DFT results

[r2SCAN on r2SCAN+rVV10 geometries] a free-standing (-111) film of 5 cation layers cut from monoclinic (P21/c) ZrO2, with 1 H2O taken up on each face per 44 Å² cell (remark: not checked against measurements): energy relative to the bulk monoclinic (P21/c) phase and free H2O at 0 K = 177.0 meV per cation
[HSE06 on r2SCAN+rVV10 geometries] unsupported 2-cation-layer HfO2 (001) slab cleaved from the monoclinic P21/c phase, 2 H2O adsorbed on each surface per 26 Å² cell (remark: not checked against measurements): energy relative to the bulk monoclinic (P21/c) phase and free H2O at 0 K = 28.3 meV per cation
[r2SCAN+rVV10] unsupported 2-cation-layer Hf0.5Zr0.5O2 (001) slab cleaved from the monoclinic P21/c phase, alternating Hf/Zr layers, coverage of 2 H2O per 27 Å² surface cell on each side (remark: not checked against measurements): energy relative to the bulk monoclinic (P21/c) phase and free H2O at 0 K = -33.3 meV per cation, energy of the crystal that it was cut from relative to the bulk monoclinic (P21/c) phase = 0.4 meV per cation